formula	symmetry	method	result
K<sub>2</sub>SbCl<sub>3</sub>F<sub>2</sub>	No. 19	DFT (r2SCAN)	nearest neighbours (Sb–F) 1.97 Å; nearest neighbours (Sb–Cl) 2.59 Å; nearest neighbours (K–F) 2.62 Å
Na<sub>3</sub>InCr<sub>2</sub>Se<sub>6</sub>	No. 12	DFT (r2SCAN)	nearest neighbours (Cr–Se) 2.58 Å; nearest neighbours (In–Se) 2.74 Å; nearest neighbours (Na–Se) 2.90 Å
LaIrAl<sub>5</sub>	No. 123	DFT (r2SCAN)	nearest neighbours (Ir–Al) 2.55 Å; nearest neighbours (La–Al) 3.09 Å
Ni<sub>2</sub>CuGa<sub>2</sub>	No. 127	DFT (r2SCAN)	nearest neighbours (Ni–Ga) 2.35 Å; nearest neighbours (Ni–Cu) 2.63 Å
UO2At	Cmcm	r2SCAN+rVV10	nearest neighbours (U–O) 2.06 Å; nearest neighbours (U–At) 3.26 Å
Ca<sub>2</sub>NiPd<sub>3</sub>Sn<sub>4</sub>	No. 115	DFT (r2SCAN)	nearest neighbours (Ni–Sn) 2.59 Å; nearest neighbours (Pd–Sn) 2.59 Å; nearest neighbours (Ca–Sn) 3.42 Å
BaAu<sub>4</sub>Sn<sub>6</sub>	No. 187	DFT (r2SCAN)	nearest neighbours (Au–Sn) 2.85 Å; nearest neighbours (Ba–Au) 3.53 Å
CeTcSi	No. 62	DFT (r2SCAN)	nearest neighbours (Tc–Si) 2.47 Å; nearest neighbours (Ce–Tc) 2.85 Å
Ir<sub>3</sub>Ge<sub>4</sub>	No. 62	DFT (r2SCAN)	nearest neighbours (Ir–Ge) 2.40 Å
La<sub>7</sub>Ni<sub>2</sub>Te<sub>2</sub>	No. 44	DFT (r2SCAN)	nearest neighbours (La–Ni) 2.87 Å; nearest neighbours (La–Te) 3.32 Å
VCr<sub>3</sub>Rh<sub>4</sub>	No. 139	DFT (r2SCAN)	nearest neighbours (Cr–Rh) 2.62 Å; nearest neighbours (V–Rh) 2.62 Å
ordered LaGa<sub>3.5</sub>Al<sub>0.5</sub>	No. 115	DFT (r2SCAN)	nearest neighbours (Ga–Ga) 2.48 Å; nearest neighbours (Ga–Al) 2.60 Å; nearest neighbours (La–Ga) 3.38 Å